We ran RPBE//rev-vdW-DF2 on the reaction CHCCCHO* → CHCCCO* + H* on Ir(100) (remark: not checked against measurements) and found that its reaction energy (each species adsorbed separately) is -0.40 eV.